Computed values

Crystal  System  Functional  Remark  Conversion energy ΔE_conv [eV]
clean bixbyite Y2O3(111)  reaction Y* + SnCl4(g) → [1 Sn in Y's place, with 1 Cl adsorbed]* + YCl3(g) at a top Y atom (originally bonded to 5 O), A = 1.94 nm² per surface cell  RPBE//r2SCAN+rVV10  not checked against measurements  -0.34